Within rVV10, Hf4Se3S5 in P3m1 is found to have a formation enthalpy of -1.54 eV/atom.